Simulation summary

formula & system & functional & remark & C_Q(¹⁷O) [MHz] & asymmetry parameter η of the electric field gradient tensor \\
\hline
underdense amorphous InGaZnO4 of density 4.75 g/cm³ & O atom (bonded to 2 In and 2 Zn; 3.31 Å from the defect) at interstitial H (charge +1; as a hydroxyl; nearest metals Zn at 2.4 Å, In at 2.5 Å, Zn at 2.8 Å, Zn at 2.9 Å and Ga at 3.2 Å) & r2SCAN & such values missed their lab check; a learned potential made the glass; includes a lasting rearrangement of the glass & -2.79 & 0.73 \\